## rhombohedral Rb6OBr3 [R-3c]
r2SCAN+rVV10 results
average Bader charge of Rb: 0.76 e
average Bader charge of O: -1.50 e
average Bader charge of Br: -0.87 e

## monoclinic TaYb3O6 [C2/m]
r2SCAN results
average Bader charge of Yb: 1.81 e
average Bader charge of Ta: 2.97 e
average Bader charge of O: -1.40 e

## orthorhombic U3Cs4S10 [Cmcm]
r2SCAN+rVV10 results
average Bader charge of Cs: 0.82 e
average Bader charge of U: 2.17 e
average Bader charge of S: -0.98 e

## tetragonal Pt9Co2Cr [P4/mmm]
r2SCAN results
average Bader charge of Cr: 1.18 e
average Bader charge of Co: 0.78 e
average Bader charge of Pt: -0.30 e

## triclinic La3BCCl3 [P-1]
r2SCAN results
average Bader charge of La: 1.56 e
average Bader charge of B: 0.02 e
average Bader charge of C: -2.25 e
average Bader charge of Cl: -0.81 e

## hexagonal TiU3Sb5 [P6_3/mcm]
r2SCAN+rVV10 results
average Bader charge of U: 1.37 e
average Bader charge of Ti: 1.19 e
average Bader charge of Sb: -1.06 e

## Sc9MgIn2 [P4/mmm]
r2SCAN results
average Bader charge of Mg: -0.71 e

## Cs3PtO2 [Pnnm]
r2SCAN+rVV10 results
average Bader charge of Cs: 0.78 e
average Bader charge of Pt: 0.01 e
average Bader charge of O: -1.17 e

## monoclinic Rh2Ni3Cr [C2/m]
r2SCAN results
average Bader charge of Cr: 0.83 e
average Bader charge of Ni: -0.02 e
average Bader charge of Rh: -0.39 e

## triclinic C9H7ClN2O2 [P-1]
r2SCAN+rVV10 results
average Bader charge of H: 0.16 e

## monoclinic Np2LaRb3Te6 [C2/m]
r2SCAN+rVV10 results
average Bader charge of Rb: 0.78 e
average Bader charge of La: 1.76 e
average Bader charge of Np: 1.69 e
average Bader charge of Te: -1.25 e

## rhombohedral NpK3Sb3Se8 [R-3m]
r2SCAN+rVV10 results
average Bader charge of K: 0.80 e
average Bader charge of Np: 1.87 e
average Bader charge of Sb: 1.09 e
average Bader charge of Se: -0.94 e